Computed values

crystal, space group, functional, cell volume per atom [Å^3/atom]
GaAl3Sb4, I-42m, r²SCAN+rVV10, 29
La15Al16O48, R32, r2SCAN meta-GGA, 11